## low-density non-crystalline InGaZnO4 (mass density 5.53 g/cm³), O atom (bonded to 2 In and 3 Zn; 3.54 Å from the defect) at an O vacancy holding one H (charge -1; as H on metal; the missing O was bonded to 1 In, 1 Ga and 1 Zn; nearest metals Ga at 1.8 Å, Zn at 1.9 Å, In at 2.6 Å, Ga at 2.8 Å and Ga at 3.4 Å)
LAK on r2SCAN geometries results
remark: such values missed their lab check; a learned potential made the glass; metals trap two of the electrons, and in HSE06 such forms are almost never as stable as charge +1
NQCC C_Q for ¹⁷O: -1.33 MHz